Simulation summary

Task: estimate the HSE06 result for triclinic O7P2Zn2 in P-1.
Answer: computed band gap 6.00 eV

Task: estimate the r²SCAN result for orthorhombic BBe2GaO5 in Imma.
Answer: density 4.07 g/cm³, energy above competing phases 81 meV/atom and cohesive energy 5.97 eV/atom

Q: What does r2SCAN+rVV10 give for rhombohedral S3Zr2 in R-3m?
A: The volume is 20.7 Å³/atom.

Q: What does r²SCAN give for orthorhombic B4LaRu in Pbam?
A: The computed band gap is 0.00 eV.

Task: estimate the r2SCAN+D4 result for Cu6AsSe in P4mm.
Answer: formation energy 0.05 eV/atom

Task: estimate the r²SCAN result for hexagonal Cr3Ta4V5 in P-6m2.
Answer: shear modulus 85 GPa and Young's modulus 226 GPa

Q: What does r²SCAN give for Pb4NiS4 in P-43m?
A: The computed band gap is 0.58 eV.

Q: What does r²SCAN give for the hexagonal Ge2Mn3Sn(20-21) surface in P6/mmm?
A: The surface energy is 1.12 J/m2.

Task: estimate the r²SCAN result for cubic InNY3 in Pm-3m.
Answer: shear modulus 70 GPa and Young's modulus 167 GPa

Q: What does r2SCAN+rVV10 give for the (13-1) surface of Pd2Pt in C2/m?
A: The work function is 5.46 eV.

Task: estimate the r²SCAN result for the monoclinic AlCsHgTe3(1 1 0) surface in P21/c.
Answer: ionization energy 4.67 eV

Q: What does r2SCAN+U, with PBEsol+U's ε∞ give for CuFe2InSe4 in I-42m?
A: The static dielectric constant is 12.2.